First-principles data

compound  space group  theory  result
monoclinic MnMo₂Se₄S₂  Cc  r2SCAN+rVV10  hole DOS mass mdh 0.85 m₀; effective density of states for holes at T = 300 K 2e+19 cm⁻³; energy separation to the next valence band of the same spin 0.11 eV
monoclinic Hg₅Re₂O₁₀  P2₁/c  r2SCAN+rVV10  hole DOS mass mdh 2.8 m₀; effective density of states for holes at T = 300 K 1.2e+20 cm⁻³; energy offset between the first and second valence bands 0.00 eV
monoclinic Ge₂SeS  P2₁/m  r2SCAN+rVV10  hole DOS mass mdh 1.3 m₀; effective density of states for holes at T = 300 K 3.7e+19 cm⁻³; energy offset between the first and second valence bands 0.43 eV
orthorhombic SmErS₂Br₂  Pmm2  r2SCAN+rVV10  hole DOS mass mdh 1.6 m₀; effective density of states for holes at T = 300 K 4.8e+19 cm⁻³; energy offset between the first and second valence bands 0.07 eV
monoclinic TeSe₂  C2/m  r2SCAN+rVV10  hole DOS mass mdh 1.4 m₀; effective density of states for holes at T = 300 K 4.1e+19 cm⁻³; energy offset between the first and second valence bands 1.07 eV
triclinic C₁₂H₈Ag₃N₃O₇  P1̄  r2SCAN+rVV10  hole DOS mass mdh 9.4 m₀; effective density of states for holes at T = 300 K 7.2e+20 cm⁻³; energy offset between the first and second valence bands 0.00 eV
triclinic Sm(NH₂SO₃)₃·2H₂O  P1̄  r2SCAN+rVV10  hole DOS mass mdh 12 m₀; effective density of states for holes at T = 300 K 1.1e+21 cm⁻³; energy offset between the first and second valence bands 0.00 eV
monoclinic GaSnBrCl₄  C2/m  r2SCAN+rVV10  hole DOS mass mdh 2.2 m₀; effective density of states for holes at T = 300 K 8.1e+19 cm⁻³; energy offset between the first and second valence bands 0.18 eV
monoclinic SrSAt  C2/m  r2SCAN+rVV10  hole DOS mass mdh 2.6 m₀; effective density of states for holes at T = 300 K 1e+20 cm⁻³; energy offset between the first and second valence bands 0.19 eV
C26H22N4O10Zn2  P-1  r2SCAN+rVV10  hole DOS mass mdh 8.1 m₀; effective density of states for holes at T = 300 K 5.8e+20 cm⁻³; energy offset between the first and second valence bands 0.22 eV
V6O5F19  P1  r2SCAN+U+rVV10  hole DOS mass mdh 7.6 m₀; effective density of states for holes at T = 300 K 5.2e+20 cm⁻³; energy separation to the next valence band of the same spin 1.46 eV
monoclinic HfP₂S₈  C2/m  r2SCAN+rVV10  hole DOS mass mdh 2.1 m₀; effective density of states for holes at T = 300 K 7.6e+19 cm⁻³; energy offset between the first and second valence bands 0.39 eV
PdSb2S4  P21/c  r2SCAN+rVV10  hole DOS mass mdh 0.67 m₀; effective density of states for holes at T = 300 K 1.4e+19 cm⁻³; energy offset between the first and second valence bands 0.68 eV
Ca(BF4)2  C2/m  r²SCAN  hole DOS mass mdh 19 m₀; effective density of states for holes at T = 300 K 2.1e+21 cm⁻³; energy offset between the first and second valence bands 0.00 eV
monoclinic WOF₃  C2/m  r2SCAN+U+rVV10  hole DOS mass mdh 7.1 m₀; effective density of states for holes at T = 300 K 4.7e+20 cm⁻³; energy separation to the next valence band of the same spin 0.18 eV
monoclinic ScTaS₄  C2/m  r2SCAN+rVV10  hole DOS mass mdh 2.3 m₀; effective density of states for holes at T = 300 K 8.6e+19 cm⁻³; energy offset between the first and second valence bands 0.00 eV